| formula | symmetry | system | theory | remark | result |
|---|---|---|---|---|---|
| third intermediate in the aqueous cleavage of the Hf-O bond of Hf(OH)3-OHf(OH)3 (a cluster model of HfO2) by HF2⁻ | - | 2 further explicit waters, etchant at 1 mol/L, a path on which the metal first binds the new group; at this point: with the bond whole and a new group other than water on the metal | ωB97M-V/SMD//B3LYP-D4 | - | Wiberg bond index (WBI) for the Hf-O bond to the departing group 0.42; IAO charge on the central Hf atom 1.76 e; charge of the departing O atom in the intrinsic atomic orbital basis -0.83 e |
| GaN(10-10), with one F on each top Ga and one H on each top N | - | etch step *GaF + *N + HF(g) + H2O(g) → *GaF-F + *N-H + H2O(g) (HF splitting its H-F bond over GaF and N, with H2O as the proton's relay), 0.99 nm² cell | transition-state theory on rev-vdW-DF2//r²SCAN+rVV10 | not checked against measurements | log10 of the unimolecular rate constant in s⁻¹ at 25 °C, adsorbed state to transition state -27.7; log10 of the unimolecular rate constant in s⁻¹ at 250 °C, adsorbed state to transition state -11.1; log10 of the unimolecular rate constant in s⁻¹ at 600 °C, adsorbed state to transition state -2.3 |
| boron carbide (B$_4$C) | Cm, #8 | S dopant on a C site, Wyckoff site 2a, coordination number 6 with B ligands, mean distance 1.74 Å, each chemical potential equal to the energy per atom of the pure element | DFT-HSE06 | not checked against measurements | E$_{form}$ (E$_F$ at midgap) 4.04 eV; most stable charge state with the Fermi level at midgap 0.00 e; energy of formation for net charge +2 with the electron chemical potential at the VBM 0.47 eV; energy of formation for net charge 0 with the electron chemical potential at the VBM 4.04 eV; energy of formation for net charge -1 with the electron chemical potential at the VBM 7.06 eV; energy of formation for net charge -2 with the electron chemical potential at the VBM 10.26 eV |
| otherwise H-covered Si(110) | - | cell's unreacted Si-H bonds (8, held in place) around the step SiH2Cl2(g) → SiHCl2* + H* (at two bonded surface atoms (bare Si and bare Si)), 1.3 nm² cell | PBEsol Born charges | not checked against measurements; rough, from few k-points | total infrared stretching intensity before the reaction step, polarised perpendicular to the surface 58 km/mol |